crystal, symmetry, case, theory, remark, result
Si, -, "complex formed by Te on a lattice site and Pt on a lattice site, spin magnetic moments of 1 and 0 μB in charge states +1 and 0, respectively", r²SCAN, the spin is unsure, configuration coordinate displacement ΔQ for the +1/0 transition 2.84 amu^½ Å; maximum ionic displacement between the +1 and 0 charge states 0.14 angstrom
baddeleyite (ZrO2), -, "Cd atom occupying a Zr lattice site, spin magnetic moments of 1 and 0 μB in charge states +1 and 0, respectively", HSE06, the same atoms are lower as another defect, configuration coordinate displacement ΔQ for the +1/0 transition 2.61 amu^½ Å; maximum ionic displacement between the +1 and 0 charge states 0.18 angstrom
cubic C, Fd-3m, "Zr on a lattice site, spin magnetic moments of 1 and 0 μB in charge states +1 and 0, respectively", DD-r2SCAN, -, configuration coordinate displacement ΔQ for the +1/0 transition 0.83 amu^½ Å; maximum ionic displacement between the +1 and 0 charge states 0.12 angstrom
β-Si3N4, -, "complex formed by a H interstitial and a C atom occupying a N lattice site, N site with 3 Si ligands, mean bond length 1.74 Å, net spin moment 1 μB when the charge is -1 and 0 μB when it is -2, metastable geometry at charge -1", r²SCAN, one charge is never the lowest (negative U); the pair isn't bound at some charges, configuration coordinate displacement ΔQ for the -1/-2 transition 1.58 amu^½ Å; maximum ionic displacement between the -1 and -2 charge states 1.00 angstrom
AlN, -, "Os atom occupying an Al lattice site, spin magnetic moments of 3 and 2 μB in charge states -2 and -3, respectively", HSE06, -, configuration coordinate displacement ΔQ for the -2/-3 transition 3.62 amu^½ Å; maximum ionic displacement between the -2 and -3 charge states 0.24 angstrom
corundum (Al2O3), -, "As atom occupying an Al lattice site, spin magnetic moments of 1 and 0 μB in charge states +1 and 0, respectively", DD-r2SCAN, one charge is never the lowest (negative U), configuration coordinate displacement ΔQ for the +1/0 transition 1.49 amu^½ Å; maximum ionic displacement between the +1 and 0 charge states 0.14 angstrom
interstitial oxygen near the interface between HfO2 and Si(001), -, "0.9 Å into the Si from interface 2 (lower Si(001) face against HfO2), q=0 bonding 2 Si, q=-2 bonding 2 Si", HSE06, one site in one model; one charge is only metastable; its rebonding leaves an atom further out short of a bond; the defect moves or rebonds away from this site; this method missed its lab check; includes rebonding, configuration coordinate displacement ΔQ for the -1/-2 transition 12.7 amu^½ Å
near-interfacial oxygen vacancy in the SiO2/GaN(1-100) system, -, "site in the amorphous SiO2 film, 3.9 Å off interface 1, CN = 2 (Si)", HSE06, one site in one model; this method missed its lab check; includes rebonding, configuration coordinate displacement ΔQ for the +2/0 transition 12.8 amu^½ Å
vacant oxygen site near the boundary between the HfO2 overlayer and gallium-terminated GaAs(001), -, "3.5 Å into the amorphous HfO2 from interface 2, the lower cation-terminated (001) face of GaAs against HfO2, at a site bonded to 2 Hf", HSE06, one site in one model; one charge is only metastable; includes a wider rearrangement of the stack; the defect moves or rebonds away from this site; a lower structure may be missing; this method missed its lab check; includes rebonding, configuration coordinate displacement ΔQ for the +2/0 transition 24.7 amu^½ Å
cubic Sc2O3, Ia-3, "N on O's site, net spin 1 μB at charge +2 and 0 μB at charge +1", HISS, -, configuration coordinate displacement ΔQ for the +2/+1 transition 1.72 amu^½ Å; maximum ionic displacement between the +2 and +1 charge states 0.12 angstrom
monoclinic HfO2, -, "complex formed by a Hf-site vacancy and a W atom occupying a Hf lattice site, spin magnetic moments of 1 and 0 μB in charge states -1 and -2, respectively", HISS, one charge is never the lowest (negative U), configuration coordinate displacement ΔQ for the -1/-2 transition 3.35 amu^½ Å; maximum ionic displacement between the -1 and -2 charge states 0.21 angstrom
interstitial H near the amorphous SiO2/β-Ga2O3(-201) interface, -, "1.6 Å from interface 2 in a-SiO2, bonded to 1 O for q = +1 and to 1 Ga for q = -1", HSE06, one site in one model; not converged with the cell's size; its depth differs with its charge; this method missed its lab check; includes rebonding, configuration coordinate displacement ΔQ for the +1/-1 transition 22.5 amu^½ Å
α-quartz SiO2, P3221, "complex formed by a P atom occupying a Si lattice site and a P atom occupying a Si lattice site, spin magnetic moments of 1 and 0 μB in charge states -1 and -2, respectively, metastable in charge state -2", HISS, one charge is never the lowest (negative U); it has rearranged away from the named sites, configuration coordinate displacement ΔQ for the -1/-2 transition 9.11 amu^½ Å; maximum ionic displacement between the -1 and -2 charge states 0.97 angstrom
W vacancy near the interface of a-HfO2 on single-layer WS2, -, "z = 3.1 Å into the ML WS2 from interface 2, site with 6 S nearest neighbours", HSE06+D3(BJ), one site in one model; the carrier is trapped on other atoms nearby; not converged with the cell's size; this method missed its lab check; includes rebonding, configuration coordinate displacement ΔQ for the +1/-1 transition 12.9 amu^½ Å
interstitial oxygen near the interfaces of SiO2 on the polar basal faces of 4H-SiC, -, "0.7 Å into the amorphous SiO2 from interface 1, the Si face, (0001), of 4H-SiC against SiO2, bonded to 1 C + 1 Si at charge +2, bonded to 1 Si at charge -2", HSE06, one site in one model; one charge is only metastable; this method missed its lab check; includes rebonding, configuration coordinate displacement ΔQ for the 0/-2 transition 6.1 amu^½ Å
GaP, -, "P-site vacancy, spin magnetic moments of 0 and 1 μB in charge states -1 and -2, respectively", DD-r2SCAN, one charge is never the lowest (negative U), configuration coordinate displacement ΔQ for the -1/-2 transition 3.51 amu^½ Å; maximum ionic displacement between the -1 and -2 charge states 0.20 angstrom
GaN, -, "complex formed by a Cd atom occupying a Ga lattice site and a Cd atom occupying a Ga lattice site, spin magnetic moments of 1 and 0 μB in charge states -1 and -2, respectively", HSE06, the pair isn't bound at some charges, configuration coordinate displacement ΔQ for the -1/-2 transition 1.35 amu^½ Å; maximum ionic displacement between the -1 and -2 charge states 0.07 angstrom
an O vacancy near the interface of SiO2 on Si(110), -, "2.4 Å into the amorphous SiO2 from interface 1, at a site bonded to 2 Si", HSE06, one site in one model; one charge is only metastable; not converged with the cell's size; this method missed its lab check; includes rebonding, configuration coordinate displacement ΔQ for the +2/0 transition 17.4 amu^½ Å
orthorhombic Si2N2O, Cmc21, "Sb atom occupying a Si lattice site, spin magnetic moments of 1 and 0 μB in charge states -2 and -3, respectively, metastable in charge state -2", DD-r2SCAN, one charge is never the lowest (negative U); the same atoms are lower as another defect, configuration coordinate displacement ΔQ for the -2/-3 transition 3.18 amu^½ Å; maximum ionic displacement between the -2 and -3 charge states 0.49 angstrom
Ge, -, "complex formed by In on a lattice site and Ga on a lattice site, spin magnetic moments of 1 and 0 μB in charge states -1 and -2, respectively", HISS, the pair isn't bound at some charges, configuration coordinate displacement ΔQ for the -1/-2 transition 2.19 amu^½ Å; maximum ionic displacement between the -1 and -2 charge states 0.10 angstrom